r2SCAN+U gives YMn2O5 in Pbam a shear modulus of 90 GPa and a Young's modulus of 231 GPa.
an independent-particle absorption spectrum (r2SCAN, shifted to G0W0's gap) gives the zinc tungsten oxide Zn2WO4 in Imm2 (gap: G0W0, wavelength: 248, thickness: 500) a calculated height of the onset of absorption above the band gap of 0.16 eV, a refractive index at 248 nm of 2.81 and a birefringence at 248 nm of 0.889.